Calculations on gaseous OsO2F (name: fluorodioxoosmium) with ωB97M-V//ωB97X-D3(BJ) yield an Os 5d contribution to the orbital occupied by the extra electron at the optimized anion geometry of 76 %, an O 2p contribution to the orbital occupied by the extra electron at the optimized anion geometry of 15 %, a F 2p contribution to the orbital occupied by the extra electron at the optimized anion geometry of 8 % and a √⟨r²⟩ of the excess-electron orbital at the anion's equilibrium structure of 1.3 Å.